HSE06 hybrid DFT gives the (010) surface of Nb2W2Mo (space group Fmm2) (6.8 Å film) a work function φ of 4.80 eV.
DFT (PBEsol) predicts that the (100) face of tetragonal La5GaSe4 (space group I4/m) (9.6 Å thick film) has a work function φ of 2.68 eV.
HSE06 hybrid DFT gives a (100) film of CaPdBi (about 11 Å thick (on the ordered crystal's own axes), with Zn for the outermost Bi) a work function φ of 3.30 eV.
DFT-LDA gives the (010) surface of V4NiGa (space group Cmmm) (12.4 Å film) a work function φ of 5.53 eV.
v2-sregTM gives the (100) face of tetragonal ZrIr2In (space group I4/mmm) (8.6 Å thick film) a work function φ of 4.20 eV.
r2SCAN meta-GGA predicts that the (100) face of triclinic SnHgS2 (space group P-1) (11.2 Å thick film) has a work function φ of 5.20 eV.
r2SCAN meta-GGA predicts that the (001) face of monoclinic Zr2In (space group C2/m) (13.8 Å thick film) has a work function φ of 3.61 eV.
HSE12s gives the (10-10) face of trigonal Nb10Ge7 (space group P-31m) (13.4 Å thick film) a work function φ of 4.66 eV.
r2SCAN meta-GGA gives the (110) face of B2 RhGa (space group Pm-3m) (6.4 Å thick film) a work function φ of 4.81 eV.
HSE06 hybrid DFT gives the (110) face of tetragonal Ti4IrCu (space group P4/mmm) (4.2 Å thick film) a work function φ of 4.21 eV.
HSE12s predicts that the (110) face of tetragonal BaCaZn (space group P4/nmm) (5.4 Å thick film) has a work function φ of 2.58 eV.
DFT (PBEsol) gives the (010) face of monoclinic Ir2Sn3 (space group C2/c) (9.0 Å thick film) a work function φ of 4.31 eV.
r2SCAN+SOC predicts that the (100) face of tetragonal YbNi2Si2 (space group I4/mmm) (7.8 Å thick film) has a work function φ of 4.20 eV.
DFT (PBEsol) gives the (010) surface of GeSiC (space group Cm) (8.3 Å film) a work function φ of 4.43 eV.
DFT (PBEsol) predicts that the (110) face of tetragonal MgRh3In2 (space group P4/mmm) (9.0 Å thick film) has a work function φ of 4.51 eV.
r2SCAN meta-GGA gives the (010) face of monoclinic Mg5VO6 (space group C2/m) (4.5 Å thick film) (remark: doubtful) a work function φ of 2.97 eV.